First-principles data

Compound  Space group  Case  Theory  Remark  Result
ScAl7N8  Cm  Ir on Sc's site, an ordered alloy  r2SCAN with HSE06 band edges  -  zero phonon line (hole capture at charge 0) 2.72 eV; relaxation energy (hole capture at charge 0) 0.56 eV; mean phonon energy (hole capture at charge 0) 83 meV; lower bound on the Huang Rhys factor (hole capture at charge 0) 6.8; classical barrier to nonradiative capture (hole capture at charge 0) 2.10 eV; emission width at 300 K (hole capture at charge 0) 0.53 eV
zinc-blende ZnSe  -  Re replacing Zn (Re(Zn))  r2SCAN with HSE06 band edges  -  zero phonon line (electron capture at charge +2) 1.88 eV; relaxation energy (electron capture at charge +2) 0.21 eV; mean phonon energy (electron capture at charge +2) 22 meV; lower bound on the Huang Rhys factor (electron capture at charge +2) 9.6; classical barrier to nonradiative capture (electron capture at charge +2) 3.34 eV; emission width at 300 K (electron capture at charge +2) 0.25 eV
luzonite Ga0.75Al0.25As  P-43m, no. 215  Fe replacing Al (Fe(Al)), ordered alloy  r2SCAN with HSE06 band edges  this method missed its lab check on levels  zero phonon line (electron capture at charge 0) 0.86 eV; relaxation energy (electron capture at charge 0) 0.09 eV; emission width at 300 K (electron capture at charge 0) 0.16 eV
zinc-blende GaP  F-43m, no. 216  Pt at an interstitial site (Pt(i))  HSE06 hybrid DFT  a lower state may be missing; this method missed its lab check on levels  zero phonon line (electron capture at charge +1) 1.88 eV; relaxation energy (electron capture at charge +1) 0.26 eV; mean phonon energy (electron capture at charge +1) 26 meV; lower bound on the Huang Rhys factor (electron capture at charge +1) 9.9; classical barrier to nonradiative capture (electron capture at charge +1) 2.57 eV; emission peak if radiative (electron capture at charge +1) 1.63 eV
tetragonal PbTiO3  P4mm  Ce on Ti's site  r2SCAN with HSE06 band edges  a charge may not be stable; not checked against measurements  zero phonon line (hole capture at charge -1) 2.22 eV; relaxation energy (hole capture at charge -1) 0.47 eV; mean phonon energy (hole capture at charge -1) 77 meV; lower bound on the Huang Rhys factor (hole capture at charge -1) 6.1; classical barrier to nonradiative capture (hole capture at charge -1) 1.64 eV; emission width at 300 K (hole capture at charge -1) 0.47 eV
ordered Mg0.5Zn0.5Se  P-4m2, no. 115  Sr replacing Mg (Sr(Mg)), ordered alloy  r2SCAN+rVV10 with HSE06 band edges + a polaron self-interaction correction  -  zero phonon line (electron capture at charge +1) 2.76 eV; relaxation energy (electron capture at charge +1) 0.52 eV; mean phonon energy (electron capture at charge +1) 22 meV; lower bound on the Huang Rhys factor (electron capture at charge +1) 23.5; classical barrier to nonradiative capture (electron capture at charge +1) 2.38 eV; emission width at 300 K (electron capture at charge +1) 0.40 eV
normal spinel MgAl2O4  -  Sb replacing Mg (Sb(Mg))  r2SCAN with HSE06 band edges  -  zero phonon line (electron capture at charge +2) 4.40 eV; relaxation energy (electron capture at charge +2) 1.26 eV; mean phonon energy (electron capture at charge +2) 90 meV; lower bound on the Huang Rhys factor (electron capture at charge +2) 13.9; classical barrier to nonradiative capture (electron capture at charge +2) 1.96 eV; emission width at 300 K (electron capture at charge +2) 0.82 eV
LiNbO3-type LiTaO3  -  Au at an interstitial site (Au(i))  r2SCAN with HSE06 band edges  a lower state may be missing; a charge may not be stable; the guest may have taken a host atom's site  zero phonon line (electron capture at charge +2) 3.23 eV; relaxation energy (electron capture at charge +2) 1.01 eV; mean phonon energy (electron capture at charge +2) 59 meV; classical barrier to nonradiative capture (electron capture at charge +2) 1.23 eV; emission width at 300 K (electron capture at charge +2) 0.64 eV